DFT results

WIr2Co [Ama2] by MACE-MPA-0 (machine-learned potential) → formation energy per atom -0.25 eV/atom
SnSi6C7 [Imm2] by DFT (r2SCAN) → formation energy per atom -0.16 eV/atom
CrCd3 [Pm-3m] by WC (remark: not the ground state) → formation energy per atom 0.21 eV/atom
Ba2Ag4InPb3 [P-4m2] by MS-B86bl → formation energy per atom -0.33 eV/atom